PBE+D3(BJ) gives Bi5SbTe6 [P3m1] (+0.75% biaxial strain in the (0001) plane) an a-axis length of 4.434 Å, a lattice parameter c of 23.57 Å, a D_calc of 7.997 g/cc, a mean nearest-neighbour distance of 3.092 Å, a shortest center-to-vertex distance in the Bi coordination polyhedron of 3.066 Å and a longest center-to-vertex distance in the Bi coordination polyhedron of 3.256 Å.